{"formula": "TiTa", "sg": "P4/mmm", "case": "neutral vacant tantalum site (Va_{Ta}) (14-fold site), supercell of 32 atoms", "xc": "HISS", "D(E) averaged from about 0.4 eV below to about 0.4 eV above E_F [states/eV per atom]": 1.025}
{"formula": "ZrTe", "sg": "P-6m2", "case": "tungsten substitutional on zirconium (W_{Zr}), 1 out of 18", "xc": "r2SCAN meta-GGA", "D(E) averaged from about 0.4 eV below to about 0.4 eV above E_F [states/eV per atom]": 0.374}
{"formula": "FeSn2", "sg": "Fmmm", "case": "arsenic substitutional on iron (As_{Fe}), 1 out of 12", "xc": "HSE06 hybrid DFT", "D(E) averaged from about 0.4 eV below to about 0.4 eV above E_F [states/eV per atom]": 0.387, "spin polarization ratio near the Fermi energy [%]": 1.25, "net spin magnetisation per cell [μB]": 2.55, "largest atomic spin magnetic moment [μB]": 3.174}
{"formula": "ThCr2Si2-type NpCo2Si2", "xc": "DFT (PBEsol)", "remark": "not the ground state", "D(E) averaged from about 0.4 eV below to about 0.4 eV above E_F [states/eV per atom]": 1.672, "spin polarization ratio near the Fermi energy [%]": 61.42, "largest atomic spin magnetic moment [μB]": 3.143}